With DFT (PBEsol), we obtain for the BaZn2Bi2 (100) surface [I4/mmm, tetragonal] (7.5-Å-thick slab) a work function Φ of 3.56 eV.
Calculations on iron on the platinum site (Fe_Pt) (site 2 of 2) in Pt3AuZn4 [P4/mmm, tetragonal] (1-in-12 replacement) with DFT (PBEsol) yield an electronic DOS in a window of about ±0.4 eV centered on the Fermi energy of 0.312 states/eV per atom, a spin polarisation of the electronic states near the Fermi level of -19.48 %, a net μ_spin per cell of 1.991 μ_B and a maximum local spin moment of 2.252 μ_B.
With DFT (PBEsol), we obtain for IrRhCoCu [P3m1, trigonal] an electronic DOS in a window of about ±0.2 eV centered on the Fermi energy of 0.991 states/eV per atom, an average electron speed at the Fermi level of 3.385 10⁵ m/s, a spin polarisation of the electronic states near the Fermi level of 16.25 %, a shear modulus (VRH average) of 110.2 GPa, a VRH-averaged elastic modulus E of 288.9 GPa and an elastic constant C11 of 463.3 GPa.
With PBEsol+U, we obtain for S substituting for F in a sheet of UO2F2 (1 in 14) a net μ_spin per cell of 1 μ_B and a maximum local spin moment of 0.639 μ_B.
With MS-PBEl, we obtain for Pb substituting for As (site 1 of 2) in Rb2As2SSe3 [P1] (1 in 8) a net μ_spin per cell of 0.999 μ_B and a maximum local spin moment of 0.178 μ_B.
Calculations on the Mg3VRh4 (10-10) surface [R-3m, rhombohedral] (3.7-Å-thick slab) with rev-vdW-DF2 (remark: doubtful: it includes the strain energy of another functional's geometry) yield a surface formation energy of 1.90 J m⁻².
Calculations on the ZrPdIn2 (110) surface [P4/mmm, tetragonal] (4.5-Å-thick slab) with MVS yield an electronic DOS in a window of about ±0.2 eV centered on the Fermi energy of 0.904 states/eV per atom.
Calculations on a 2D sheet of KSnFI2 [P21/m, monoclinic] (1 ML) with r²SCAN+D3(BJ) yield a ΔEf of -1.69 eV atom⁻¹.
With DFT-LDA, we obtain for the (001) surface of cubic CaZrF6 [Fm-3m] (12.8 Å film) a CBM depth below vacuum of 2.81 eV.
Calculations on a neutral missing tin atom (v_Sn) in BaSn2O3 [Pnna, orthorhombic] (24-site supercell) with DFT-LDA (remark: doubtful) yield a net μ_spin per cell of 0.321 μ_B and a maximum local spin moment of 0.068 μ_B.
Calculations on arsenic on the sulfur site (As_S) in RbAuHgS2 [P-1, triclinic] (1-in-12 replacement) with DFT (PBEsol) (remark: doubtful: the moment doesn't fit the electron count, so bands are partly filled on this k-mesh) yield a calculated largest spacing between adjacent energy levels near the Fermi level of 1.240 eV and a calculated E_LUMO − E_HOMO of 0.000 eV.
With r²SCAN+D3(BJ), we obtain for the SrHOBr (11-20) surface [P63mc, hexagonal] (4.1-Å-thick slab) a CBM depth below vacuum of 1.60 eV.
With SevenNet-l3i5 (machine-learned potential), we obtain for MnFe2Co9 [P4/mmm] a ΔEf of 0.10 eV atom⁻¹.
With DFT-LDA, we obtain for a neutral missing sulfur atom (v_S) (site 2 of 5) in Hf2Zr2S5Te3 [P1, triclinic] (24-site supercell) an electronic DOS in a window of about ±0.4 eV centered on the Fermi energy of 0.445 states/eV per atom.
With DFT (PBEsol), we obtain for the (100) surface of cotunnite PbCl2 [Pnma] (7.7 Å film) an ionisation energy of 6.50 eV.
Calculations on neutral antisite indium on the hafnium sublattice (In_Hf) in MgIn2HfO6 [R3, rhombohedral] (40-site supercell) with HSE06 hybrid DFT yield a calculated largest spacing between adjacent energy levels near the Fermi level of 3.686 eV, a calculated E_LUMO − E_HOMO of 0.000 eV, a net μ_spin per cell of 1 μ_B and a maximum local spin moment of 0.164 μ_B.